First-principles data

wurtzite-stannite CZSiS ([001] axis strained uniaxially by +1.5%) was studied in PBEsol, where its lowest q = 0 optical phonon frequency ν_opt (minus sign if imaginary) equals 64.92 1/cm, its ε∞ (isotropic average) equals 7.719 and its static refractive index n(0) averaged over directions equals 2.778.
lanthanum yttriate [P2/m, no. 10] was studied in PBEsol, where its formation energy equals -3.51 eV atom⁻¹.
hexagonal gallium mononitride (ε_biax = -1% in the (10-10) plane) was studied in DD-r2SCANH, where its calculated minimum vertical band gap equals 3.636 eV. As measured, unstrained GaN (wurtzite, P63mc) has a band gap of 3.45 eV (298 K).
Within SCAN, Mg3ZnCd [Cm] is found to have a DOS within ~0.4 eV of EF of 0.307 states/eV per atom.
V5Au [Cmmm, no. 65] was studied in PBEsol, where its DOS within ~0.2 eV of EF equals 0.942 states/eV per atom, its Hill shear modulus equals 76.22 GPa, its modulus of elasticity (Hill average) equals 203.2 GPa, its Poisson's ratio (Voigt–Reuss–Hill average) equals 0.333, its longitudinal sound speed in the polycrystalline material equals 5.743 km s⁻¹ and its transverse wave speed cT in a polycrystalline solid equals 2.873 km s⁻¹.
Within PBEsol, potassium lithium sulphate [F-43m, no. 216] is found to have an electron effective mass of 0.64 mₑ.
Mo4V2C3 [P31m, no. 157] was studied in r²SCAN, where its phonon-limited in-plane resistivity ρab at 300 K equals 15.33 μΩ-cm, its e-ph resistivity at 300 K (I ∥ c) equals 10.32 μΩ-cm, its EPC constant λ equals 0.372 and its electron MFP at 300 K equals 7.269 nm.
barium silicide [P6/mmm, no. 191] ([11-20] axis strained uniaxially by +0.5%) was studied in r²SCAN, where its average lateral strain equals -0.220 %.
Pt2Mo-type VNi2 [Immm] (-2.4% biaxial strain in the (001) plane, other dimensions held) was studied in r²SCAN, where its lowest q = 0 optical phonon frequency ν_opt (minus sign if imaginary) equals 208.2 1/cm.
Within r²SCAN, Ga6AlP3Sb4 [R3m] is found to have a theoretical density of 4.838 g/cm^3, a mean nearest-neighbor separation of 2.484 Å, an a-axis length of 4.140 Å, a unit-cell edge length c of 71.13 Å and a mean Sb-site bond distance (CN = 4) of 2.601 Å.
Within LDA, Ti2Se3 [R-3c, no. 167] is found to have a lowest q = 0 optical phonon frequency ν_opt (minus sign if imaginary) of 90.92 1/cm.
Within r2SCAN-L, molybdenum diphosphide [Cmc21, no. 36] ([100] axis strained uniaxially by -0.5%) is found to have a DOS within ~0.2 eV of EF of 0.175 states/eV per atom, an elastic strain energy of 0.363 meV per atom and a uniaxial stress σ (positive in tension) of -1.364 GPa.
Within LDA, Cd3ZnO4 [P-43m, no. 215] (ε_biax = +1% in the (110) plane) is found to have an elastic strain energy of 1.008 meV per atom and a mean in-plane normal stress in the tension-positive convention of 1.314 GPa.
Within r2SCAN-L, Zr4CN3 [P-3m1] is found to have a mean atomic volume of 12.4 Å3/atom.
GaAl4As3P2 [R3m, no. 160] was studied in HSE06 (remark: doubtful: it includes the strain energy of another functional's geometry), where its formation energy equals -0.62 eV atom⁻¹.
Within r²SCAN, Cs4Sn3PbSb4 [P3m1, no. 156] (ε_biax = -1.6% in the (10-10) plane) is found to have a mean atomic volume of 41.4 Å3/atom.